## ordered GaP0.5As0.5, (010)-oriented film, approximately 14 Å in thickness, {11-20}-oriented in the parent hexagonal frame, antimony in place of the outermost arsenic
PBEsol+D3 results
valence band maximum below the vacuum level: 4.71 eV

## BiAu2In in Pmmn, no. 59, Pb_In, substitution level 1/8
vdW-DF-C09 results
DOS within ~0.4 eV of EF: 0.389 states/eV per atom

## Zn2WMoN4 in P-6m2
DFT (PBEsol) results
average volume per atom: 9.7 Å3/atom

## Sn2FeHf6 in P-62m, no. 189
r2SCAN+rVV10 results
average volume per atom: 20.4 Å3/atom

## Ti5TaAl2C4 in P-3m1, neutral C vacancy (next to 6 Ti), 48-atom cell, from the pure elements
r2SCAN meta-GGA results
defect formation energy: 2.71 eV

## (110) Al3Sc2La surface in P4/mmm, no. 123, 12.2-Å-thick slab
HSE12s+SOC results
DOS within ~0.2 eV of EF: 0.389 states/eV per atom

## La6GeAs3S2 in P-1, P substituting for As (site 2 of 2), 1 in 9
r2SCAN meta-GGA results
ΔE_sub: 0.00 eV

## (111) vacancy-ordered double perovskite rubidium hexachlorozirconate surface, 17.5-Å-thick slab
BEEF-vdW results
remark: doubtful: it includes the strain energy of another functional's geometry
surface energy γ: 0.13 J/m^2

## FeRhS4 in P21/c, (010) surface, 8.2 Å film
r2SCAN meta-GGA results
remark: doubtful: it includes the strain energy of another functional's geometry
surface energy γ: 0.62 J/m^2

## CdHg2ZnS4 in P3m1, (11-20) surface, 4.0 Å film
DFT (PBEsol) results
valence band maximum below the vacuum level: 5.78 eV

## ordered Zr0.5Ti0.5Se2 in C2/m, no. 12
r2SCAN+D3(BJ) results
cell parameter a: 13.74 Å
b-axis length: 3.670 Å
c: 6.359 Å
density ρ: 5.305 g/cc
mean distance to the closest neighbouring atom: 2.588 Å
β (conventional cell): 117.4 deg

## LuLiTe2 in P-3m1, no. 164
r2SCAN+D3(BJ)-ATM results
CBM effective mass: 0.47 m_e

## (100) Co2DyGe2 surface in I4/mmm, no. 139, 3.9-Å-thick slab
DFT (PBEsol) results
remark: doubtful
net magnetic moment μ: 1.09 μB/atom

## Ta3Al2C in P4132, (001) surface, 8.8 Å film
r2SCAN meta-GGA results
mean distance to the closest neighbouring atom: 2.280 Å
film thickness t from the outermost nuclear positions: 7.929 Å
minimum nearest-neighbour distance: 1.987 Å

## Pt3Nb2S6Se4 in P3m1, no. 156, Cr_Nb (next to 6 S), substitution level 1/6
rVV10 results
DOS within ~0.4 eV of EF: 0.337 states/eV per atom
spin polarization near the Fermi level: -10.15 %
maximum local spin moment: 2.566 μB

## Nb5B2P in I4/mcm, no. 140, Se_P, Se doping level: 12.5%
HSE06 hybrid DFT results
DOS within ~0.4 eV of EF: 0.213 states/eV per atom